Simulation summary

r2SCAN meta-GGA run on Ga3AlPBi3 [Pmm2] finished: density of states within about 0.4 eV of the Fermi level = 0.050 states/eV per atom
DFT (PBEsol) run on PtCu5 [P2/m] finished: density of states within about 0.4 eV of the Fermi level = 0.334 states/eV per atom, highest zone-centre vibration of the computed cell = 258.6 cm⁻¹
r2SCAN+D3(BJ) run on In2Sc3P4N [Cm, monoclinic] finished: density of states within about 0.4 eV of the Fermi level = 0.164 states/eV per atom
DFT-LDA run on V2ReCuAs2 [Imma, orthorhombic] finished: density of states within about 0.4 eV of the Fermi level = 0.556 states/eV per atom
HISS+SOC run on TaVB4 [P6/mmm, hexagonal], 2/2 SL finished: density of states within about 0.4 eV of the Fermi level = 0.276 states/eV per atom
PBEsol+SOC run on Hf3WO8 [Immm, orthorhombic], at the lattice parameters of Ir3WO8 finished: density of states within about 0.4 eV of the Fermi level = 0.417 states/eV per atom
vdW-DF2 run on CuNi2Sn [P4/mmm, tetragonal] finished: density of states within about 0.4 eV of the Fermi level = 0.587 states/eV per atom
HSE06 hybrid DFT run on Ti2RuZn [P4/mmm, tetragonal] finished: density of states within about 0.4 eV of the Fermi level = 0.314 states/eV per atom
HSE06 hybrid DFT run on InAlGa2P2Bi2 [Amm2] finished: density of states within about 0.4 eV of the Fermi level = 0.042 states/eV per atom, shear modulus (Hill average) = 32.07 GPa, Young's modulus (Hill average) = 81.04 GPa, highest zone-centre vibration of the computed cell = 353.3 cm⁻¹, energy of mixing from InGa3P2Bi2 and InAl3P2Bi2 in the Amm2 structure = 2.176 meV/atom, Poisson's ratio (Hill average) = 0.264
r2SCAN+rVV10 run on TiPt4 [I4/m, tetragonal] finished: density of states within about 0.4 eV of the Fermi level = 1.054 states/eV per atom
DFT-LDA run on Sn2Cd4SeTe5 [P3m1, trigonal], at the lattice parameters of Sn2Ge4SeTe5 (remark: doubtful) finished: density of states within about 0.4 eV of the Fermi level = 0.279 states/eV per atom
DFT (PBEsol) run on LaZn2HgSi [Fmm2, orthorhombic] finished: density of states within about 0.4 eV of the Fermi level = 0.286 states/eV per atom, highest zone-centre vibration of the computed cell = 312.6 cm⁻¹, energy of mixing from LaZn3Si and LaHg3Si in the I4mm structure = -16.49 meV/atom
WC run on CdPbSnSe2Te [Imm2, orthorhombic] finished: density of states within about 0.4 eV of the Fermi level = 0.129 states/eV per atom
HSE06 hybrid DFT run on Fe6Pt4NiPd [I4/mmm, tetragonal] finished: density of states within about 0.4 eV of the Fermi level = 0.417 states/eV per atom, spin polarisation near the Fermi level = -54.83 %, largest spin moment on one atom = 3.499 μB
HSE06 hybrid DFT run on WNb2AlC2 [P3m1] finished: density of states within about 0.4 eV of the Fermi level = 0.346 states/eV per atom
r2SCAN meta-GGA run on SrPb2SnO [P4/mmm, tetragonal] finished: density of states within about 0.4 eV of the Fermi level = 0.237 states/eV per atom, highest zone-centre vibration of the computed cell = 330.9 cm⁻¹
DFT-LDA run on Ca8SnGeP2 [I4/mmm, tetragonal] finished: density of states within about 0.4 eV of the Fermi level = 0.395 states/eV per atom, shear modulus (Hill average) = 24.66 GPa, Young's modulus (Hill average) = 62.20 GPa, highest zone-centre vibration of the computed cell = 228.1 cm⁻¹, energy of mixing from Ca4GeP and Ca4SnP in the P4/mmm structure = 2.715 meV/atom, Poisson's ratio (Hill average) = 0.261
DFT-LDA run on TaAu2Ga [Cmmm] finished: density of states within about 0.4 eV of the Fermi level = 0.496 states/eV per atom
vdW-DF-cx run on V3MoW [Cmcm, orthorhombic] finished: density of states within about 0.4 eV of the Fermi level = 1.062 states/eV per atom
vdW-DF3-opt1 run on W2V2Ge3Si5 [P4mm] finished: density of states within about 0.4 eV of the Fermi level = 0.333 states/eV per atom
r2SCAN+rVV10 run on Zr6CB5 [P4/mmm], on the lattice of Zr6CN5 finished: density of states within about 0.4 eV of the Fermi level = 0.441 states/eV per atom
DFT-LDA run on Co2VSi3 [P-4m2, tetragonal] finished: density of states within about 0.4 eV of the Fermi level = 0.460 states/eV per atom
DFT (PBEsol) run on V3Zn6Al2Ga [C2/m, monoclinic], -2.25% (001) biaxial strain, out-of-plane dimension fixed finished: density of states within about 0.4 eV of the Fermi level = 0.374 states/eV per atom, energy relative to the unstrained cell = 15.28 meV/atom, mean in-plane stress, positive in tension = -8.587 GPa
PBEsol+D3(BJ) run on BaCaMg2Au4Sn2 [C222, orthorhombic] finished: density of states within about 0.4 eV of the Fermi level = 0.501 states/eV per atom
r2SCAN-L run on CoSnGe [F-43m, cubic] finished: density of states within about 0.4 eV of the Fermi level = 0.637 states/eV per atom, energy of mixing from CoSn2 and CoGe2 in the Fm-3m structure = 43.82 meV/atom
HSE03 run on CrRh2Sn [I4/mmm, tetragonal], +1% [110] uniaxial strain finished: density of states within about 0.4 eV of the Fermi level = 0.379 states/eV per atom, largest spin moment on one atom = 3.522 μB, energy relative to the unstrained cell = 1.196 meV/atom, uniaxial stress, positive in tension = 2.332 GPa
rVV10 run on Ti4AsPS4 [P2/m] finished: density of states within about 0.4 eV of the Fermi level = 0.626 states/eV per atom, shear modulus (Hill average) = 28.90 GPa, Young's modulus (Hill average) = 73.51 GPa, highest zone-centre vibration of the computed cell = 373.9 cm⁻¹, energy of mixing from Ti2PS2 and Ti2AsS2 in the R-3m structure = 3.034 meV/atom, Poisson's ratio (Hill average) = 0.272
r2SCAN meta-GGA run on W3Te4 [P63/m, hexagonal], +1.5% [1-100] uniaxial strain finished: density of states within about 0.4 eV of the Fermi level = 0.567 states/eV per atom, energy relative to the unstrained cell = 0.992 meV/atom, uniaxial stress, positive in tension = 0.882 GPa
DFT (PBEsol) run on YMoO3 [Pnma, orthorhombic], +1.2% [001] uniaxial strain (remark: not the ground state) finished: density of states within about 0.4 eV of the Fermi level = 0.503 states/eV per atom, spin polarisation near the Fermi level = 26.72 %, largest spin moment on one atom = 0.461 μB
DFT-LDA run on Zr3Al3Si2C4 [P-3m1] finished: density of states within about 0.4 eV of the Fermi level = 0.296 states/eV per atom
rev-vdW-DF2 run on Sr2PdPtSb2 [Pc, monoclinic], at the lattice parameters of Sr2PdPtAs2 finished: density of states within about 0.4 eV of the Fermi level = 0.399 states/eV per atom
AM05 run on YZn3Sb3 [P63/mmc, hexagonal] finished: density of states within about 0.4 eV of the Fermi level = 0.190 states/eV per atom